Computed values

Sc4PdNi3 (space group R-3m) by DFT (r2SCAN) -> E_f -0.6 eV atom⁻¹
Ag₂ZnGeSe₂Te₂ (space group P1) by PET-MAD-S 1.6 (machine-learned potential) -> E_f -0.2 eV atom⁻¹
MnPt₄Cu₃ (space group Pmmm) by DFT (r2SCAN) -> E_f -0.3 eV atom⁻¹
Zr₂CuAu₃ (space group P4mm) by mBEEF (remark: doubtful: it includes the strain energy of another functional's geometry) -> E_f -0.6 eV atom⁻¹
Hf₃NbC₂N₂ (space group R3̄m) by DFT (r2SCAN) -> E_f -1.5 eV atom⁻¹
C₁₆H₂₂Br₆F₂N₂Si (space group P1̄) by BEEF-vdW -> E_f -0.3 eV atom⁻¹
RbKMgSnTe4 (space group P4222) by hybrid DFT (HSE06) -> E_f -0.8 eV atom⁻¹
VMnIr2 (space group P4/mmm) by WC (remark: doubtful: it includes the strain energy of another functional's geometry) -> E_f -0.4 eV atom⁻¹
ordered Ge₀.₁₂₅Si₀.₈₇₅ (space group R3̄m) by WC -> E_f 0.0 eV atom⁻¹
Cu₂B₂S₃Se (space group P1) by DFT-PBEsol -> E_f -0.3 eV atom⁻¹
Zr₂TaMoGe₂ (space group Pmc2₁) by PET-OMat-S (machine-learned potential) -> E_f -0.6 eV atom⁻¹
MnCoB₂ (space group Pmc2₁) by DFT-PBEsol -> E_f -0.5 eV atom⁻¹
Fe2Rh3Pt2Ni (space group Amm2) by PET-OMat-S (machine-learned potential) -> E_f 0.0 eV atom⁻¹
KBi₂NbO₆ (space group R3) by MACE-MPA-0 (machine-learned potential) -> E_f -1.9 eV atom⁻¹
ZrSnSe₂Te₂ (space group P3̄m1) by r2SCAN+rVV10 -> E_f -0.7 eV atom⁻¹
VCuCd₂ (space group P4/mmm) by N12 (remark: not the ground state) -> E_f 0.3 eV atom⁻¹
Zr5B4 (space group R-3m) by GAM -> E_f 0.0 eV atom⁻¹
Ce₂CoIr₃B₄C₂ (space group C222) by DFT-PBEsol -> E_f -0.6 eV atom⁻¹
Ru₃Ir₂Ni₂ (space group R3̄m) by DFT (LDA) (remark: doubtful: it includes the strain energy of another functional's geometry) -> E_f 0.1 eV atom⁻¹
La₂Bi (space group I4/mmm) by DFT-PBEsol -> E_f -0.8 eV atom⁻¹
Cu₈Ag₃ (space group C2/m) by DFT-PBEsol -> E_f 0.1 eV atom⁻¹
RbKAuAs (space group P2₁/m) by SOGGA (remark: doubtful: it includes the strain energy of another functional's geometry) -> E_f -0.4 eV atom⁻¹
Pt₂SeO (space group P4/mmm) by DFT-PBEsol -> E_f 0.4 eV atom⁻¹
BaSrCrNbO₆ (space group F4̄3m), spin-polarized, FM by GAM -> E_f -2.3 eV atom⁻¹